Computed values

Task: estimate the GGA-PBEsol result for Cl substituting for Co at the B20 CoSi(001)/Ti-terminated TiN(111) coincidence interface (1 solute per 1.15 nm², 6:15 surface unit cell match, twist angle 0°, TiN strain 1.5% and -2.4%) (remark: not checked against measurements; an idealized interface, with no sites tried inside the TiN; the interface was relaxed in a higher electronic state; the solute relaxes over 1 Å off that site).
Answer: solute binding energy at the most stable site relative to a substitutional site in bulk CoSi, negative if bound -3.79 eV

Q: What does r2SCAN+rVV10 give for Cl substituting for Co at the coincidence interface of B20 CoSi(001) with two sheets of graphene (substituting for Co 0.7 Å from the interface plane, one solute atom per 0.77 nm², matched at 4:15 surface cells, rotated by 15°, graphene strained by 0.8% and -3%) (remark: not checked against measurements; an idealized interface, with no sites tried inside the graphene; may not be fully relaxed; the host has moments that may be an artifact; the interface was relaxed in a higher electronic state; the solute relaxes over 1 Å off that site)?
A: The segregation energy relative to a substitutional site in bulk CoSi (negative = favorable segregation) is -6.09 eV.

Q: What does r²SCAN give for C substituting for Si at the coincidence interface between O-terminated α-quartz SiO2(0001) and B20 CoSi(001) (substitution at the most compressed Si site, coverage one solute per 1.54 nm², 8 and 7 surface cells matched, relative rotation 0°, SiO2 strained 2.9% and 1.8%) (remark: not checked against measurements; an idealized interface, with no sites tried inside the SiO2; the partner has distorted; the host has moments that may be an artifact; the interface was relaxed in a higher electronic state)?
A: The segregation energy relative to a substitutional site in bulk CoSi (negative = favorable segregation) is -1.74 eV.

Q: What does RPBE give for Cl substituting for Co at the coincidence interface of B20 CoSi(001) with Ta-terminated WC-type TaN(0001) (1 solute per 1.54 nm², 8:21 surface unit cell match, twist angle 0°, TaN strain -0.5% and -1.5%) (remark: not checked against measurements; an idealized interface, with no sites tried inside the TaN; the interface was relaxed in a higher electronic state)?
A: The solute binding energy at the most stable site relative to a substitutional site in bulk CoSi, negative if bound is -2.93 eV.